| formula | symmetry | system | method | remark | result |
|---|---|---|---|---|---|
| orthorhombic Hg3 S2 Te2 Zn1 | Pmm2 | under biaxial strain of +2.4% in the (001) plane | r²SCAN | - | lowest optical phonon frequency at Γ (imaginary shown as negative) 16.93 cm^-1 |
| cubic Li1 Pd1 Si1 Y1 | F-43m | - | AM05 | - | lowest optical phonon frequency at Γ (imaginary shown as negative) 166.5 cm^-1 |
| trigonal Ga1 In1 Te1 | P3m1 | [0001] axis strained uniaxially by +1% | r²SCAN | - | lowest optical phonon frequency at Γ (imaginary shown as negative) 65.28 cm^-1 |
| cubic In1 N1 Ti3 | Pm-3m | under biaxial strain of +2% in the (001) plane | r²SCAN | doubtful | lowest optical phonon frequency at Γ (imaginary shown as negative) 148.6 cm^-1 |
| tetragonal Br2 Cl2 Cs2 Ge1 | I4/mmm | - | LDA | - | lowest optical phonon frequency at Γ (imaginary shown as negative) 39.27 cm^-1 |
| orthorhombic Cs2 Ge1 P2 | Ibam | under biaxial strain of -1.2% in the (100) plane | HSE | - | lowest optical phonon frequency at Γ (imaginary shown as negative) 36.69 cm^-1 |
| monoclinic Pb5 S1 Se4 | C2/m | - | r²SCAN | - | lowest optical phonon frequency at Γ (imaginary shown as negative) 24.83 cm^-1 |
| B19 MoIr | - | - | r²SCAN | - | lowest optical phonon frequency at Γ (imaginary shown as negative) 94.46 cm^-1 |
| cubic Ir1 Rh3 | Pm-3m | - | PET-OMat-S (machine-learned potential) | - | lowest optical phonon frequency at Γ (imaginary shown as negative) 147.2 cm^-1 |
| WPt5 | P-62m | +2% uniaxial strain along [1-100] | EAM (force field) | - | lowest optical phonon frequency at Γ (imaginary shown as negative) 47.41 cm^-1 |
| tetragonal Ga1 K1 S4 Si1 | I-4 | - | r²SCAN | - | lowest optical phonon frequency at Γ (imaginary shown as negative) 79.86 cm^-1; one-third of the trace of the high-frequency dielectric tensor 4.331; zero-frequency electronic refractive index (directional average) 2.081; birefringence Δn (ne − no) -0.056 |
| tetragonal Mo1 Pt4 W1 | P4/mmm | +2.4% [001] uniaxial strain, lateral dimensions fixed | HSE | - | lowest optical phonon frequency at Γ (imaginary shown as negative) 39.41 cm^-1 |
| tetragonal Nb1 Se2 | P4_2/mnm | 2.5 GPa | rev-vdW-DF2 | - | lowest optical phonon frequency at Γ (imaginary shown as negative) -32.15 cm^-1 |
| monoclinic As1 Bi1 Cs2 Li1 Na3 | Pm | - | r²SCAN+D3(BJ) | - | lowest optical phonon frequency at Γ (imaginary shown as negative) 28.45 cm^-1 |
| SrBaAgBi | F-43m | - | LDA | - | lowest optical phonon frequency at Γ (imaginary shown as negative) 53.69 cm^-1 |
| orthorhombic Cu1 Ge1 Ni1 | Amm2 | - | GGA-PBEsol | - | lowest optical phonon frequency at Γ (imaginary shown as negative) 80.12 cm^-1 |
| LaHfSbO6 | P312 | - | PET-MAD-S 1.6 (machine-learned potential) | - | lowest optical phonon frequency at Γ (imaginary shown as negative) 101.7 cm^-1; mean κ_lat (T = 300 K) 6.135 W/(m·K); lattice thermal conductivity perpendicular to the c axis at room temperature 6.830 W/(m·K); c-axis component of the lattice thermal conductivity tensor at room temperature 4.745 W/(m·K); Tr(κL)/3 at room temperature with zero isotopic mass variance 6.150 W/(m·K) |
| orthorhombic Cs1 H2 Pt1 | Cmcm | - | r²SCAN | - | lowest optical phonon frequency at Γ (imaginary shown as negative) 19.32 cm^-1 |
| tetragonal Hf1 In1 Ti1 Zn1 | P4mm | under biaxial strain of +2.4% in the (001) plane | GGA-PBEsol | doubtful: differences from other cells or methods may come from unequal k-meshes, smearings or other settings | lowest optical phonon frequency at Γ (imaginary shown as negative) 98.22 cm^-1 |
| cubic Ca1 Ga1 Nb1 Os1 | F-43m | - | GGA-PBEsol | - | lowest optical phonon frequency at Γ (imaginary shown as negative) 148.9 cm^-1; birefringence Δn (ne − no) 0.000 |
| Al3NPAs | P3m1 | +2% uniaxial strain along [1-100], other dimensions held | GGA-PBEsol | - | lowest optical phonon frequency at Γ (imaginary shown as negative) 48.67 cm^-1 |
| monoclinic O6 Se2 Sn1 | P2_1/c | - | GGA-PBEsol | - | lowest optical phonon frequency at Γ (imaginary shown as negative) 23.92 cm^-1 |
| Zr3S2Se4 | R3 | -1% uniaxial strain along [0001] | r²SCAN+D3(BJ) | - | lowest optical phonon frequency at Γ (imaginary shown as negative) 66.19 cm^-1 |
| trigonal As2 C1 N1 V4 | P-3m1 | - | GGA-PBEsol | - | lowest optical phonon frequency at Γ (imaginary shown as negative) 125.6 cm^-1; phonon-induced electrical resistivity parallel to the basal plane at room temperature 42.88 μΩ-cm; phonon contribution to the c-axis resistivity at room temperature 33.62 μΩ-cm; λ 0.640; electron mean free path at room temperature 2.810 nm |
| rhombohedral N1 Ti2 | R-3m | - | PET-OMat-S (machine-learned potential) | - | lowest optical phonon frequency at Γ (imaginary shown as negative) 227.6 cm^-1 |
| tetragonal Ba1 Sr3 Zn2 | P4mm | - | HSE | - | lowest optical phonon frequency at Γ (imaginary shown as negative) 30.40 cm^-1 |
| CaLaGa4 | Imm2 | - | GGA-PBEsol | - | lowest optical phonon frequency at Γ (imaginary shown as negative) 67.48 cm^-1 |
| rhombohedral Ge1 Sr1 Te2 | R-3m | - | GGA-PBEsol | - | lowest optical phonon frequency at Γ (imaginary shown as negative) 68.54 cm^-1; one-third of the trace of the high-frequency dielectric tensor 12.97; zero-frequency electronic refractive index (directional average) 3.602 |
| cubic Ni1 Si1 Ta1 | F-43m | 5 GPa | r²SCAN | - | lowest optical phonon frequency at Γ (imaginary shown as negative) 248.6 cm^-1 |
| zinc-blende SiGe | F-43m | under biaxial strain of +2.4% in the (110) plane | r²SCAN | - | lowest optical phonon frequency at Γ (imaginary shown as negative) 391.7 cm^-1; mean κ_lat (T = 300 K) 106.9 W/(m·K); Tr(κL)/3 at room temperature with zero isotopic mass variance 160.9 W/(m·K) |
| cubic Ir1 P1 S1 | P2_13 | - | HSE03 | - | lowest optical phonon frequency at Γ (imaginary shown as negative) 142.3 cm^-1 |
| orthorhombic Ge1 O3 Zn1 | Amm2 | - | r²SCAN | - | lowest optical phonon frequency at Γ (imaginary shown as negative) 48.96 cm^-1; one-third of the trace of the high-frequency dielectric tensor 3.106; zero-frequency electronic refractive index (directional average) 1.762 |